First-principles data

Q: What does DFT-PBEsol give for monoclinic Mg2SnPbS2Se2 (Cm) (ε_[001] = -1%, uniaxial)?
A: The energy relative to the unstrained structure is 0.334 meV per atom and the uniaxial stress (tension positive) is -0.476 GPa.

Q: What does N12 give for rhombohedral ordered CdSe0.6Te0.4 (R3m) (ε_[0001] = -1.5%, uniaxial)?
A: The energy relative to the unstrained structure is 1.428 meV per atom and the uniaxial stress (tension positive) is -0.847 GPa.

Task: estimate the CHGNet 0.3.0 (machine-learned potential) result for tetragonal Sr2CuZnO4 (P4/mmm) (ε_biax = -1% in the (001) plane).
Answer: energy relative to the unstrained structure 1.203 meV per atom and direction-averaged in-plane stress σip (positive for tension) -1.299 GPa

Task: estimate the DFT-PBEsol result for trigonal ordered Ga0.5Al0.5P (P3m1) (uniaxial ε_[11-20] = +3%, ε⊥ = 0).
Answer: energy relative to the unstrained structure 8.406 meV per atom and uniaxial stress (tension positive) 4.352 GPa

Task: estimate the DFT-PBEsol result for Ba5Ta4O15 (P-3m1) (+1.6% uniaxial strain along [1-100], other dimensions held).
Answer: energy relative to the unstrained structure 2.704 meV per atom and uniaxial stress (tension positive) 3.756 GPa

Q: What does rev-vdW-DF2 give for CsCdTlCl6 (P312) (+1.5% biaxial strain in the (0001) plane, other dimensions held)?
A: The energy relative to the unstrained structure is 2.386 meV per atom and the direction-averaged in-plane stress σip (positive for tension) is 0.682 GPa.

Task: estimate the DFT-HSE06 result for monoclinic InGa2BSb4 (Pm) (ε_biax = +2% in the (001) plane).
Answer: energy relative to the unstrained structure 8.014 meV per atom and direction-averaged in-plane stress σip (positive for tension) 2.255 GPa

Task: estimate the r2SCAN+D3(BJ) result for chalcopyrite LiInTe2 (ε_biax = +0.8% in the (110) plane).
Answer: energy relative to the unstrained structure 0.644 meV per atom and direction-averaged in-plane stress σip (positive for tension) 0.397 GPa

Task: estimate the GFN1-xTB (tight binding) result for SiGe (Imm2) (-2.4% biaxial strain in the (001) plane).
Answer: energy relative to the unstrained structure 10.80 meV per atom and direction-averaged in-plane stress σip (positive for tension) -2.962 GPa

Task: estimate the PET-OMat-S (machine-learned potential) result for RuCoAl (Cmcm) (+1.6% biaxial strain in the (001) plane, other dimensions held).
Answer: energy relative to the unstrained structure 8.792 meV per atom and direction-averaged in-plane stress σip (positive for tension) 6.577 GPa

Task: estimate the MS0 result for hexagonal RbSrCO3F (P-6m2) ((10-10) plane strained biaxially by +2%, remaining dimensions unchanged).
Answer: energy relative to the unstrained structure 3.624 meV per atom and direction-averaged in-plane stress σip (positive for tension) 2.021 GPa

Task: estimate the DFT-PBEsol result for tetragonal Ga2SiTe (I-42d) (ε_[001] = -1%, uniaxial).
Answer: energy relative to the unstrained structure 0.502 meV per atom and uniaxial stress (tension positive) -0.624 GPa

Task: estimate the BEEF-vdW result for tetragonal Hf2GeN4 (I-42d) (ε_[001] = +1.2%, uniaxial).
Answer: energy relative to the unstrained structure 1.148 meV per atom and uniaxial stress (tension positive) 2.474 GPa

Q: What does TM give for tetragonal Sr2ZnTe2F2 (P-4m2) ((100) plane strained biaxially by +3.6%, remaining dimensions unchanged) (remark: doubtful: the cell may not be fully relaxed)?
A: The energy relative to the unstrained structure is 21.43 meV per atom.

Task: estimate the r2SCAN+rVV10 result for 2H-MoTe2 (P63/mmc) (-1.5% uniaxial strain along [1-100]).
Answer: energy relative to the unstrained structure 2.219 meV per atom and uniaxial stress (tension positive) -1.853 GPa

Task: estimate the SOGGA11 result for chalcopyrite-type ZnSiP2 (ε_biax = +1.5% in the (001) plane).
Answer: energy relative to the unstrained structure 2.671 meV per atom and direction-averaged in-plane stress σip (positive for tension) 1.557 GPa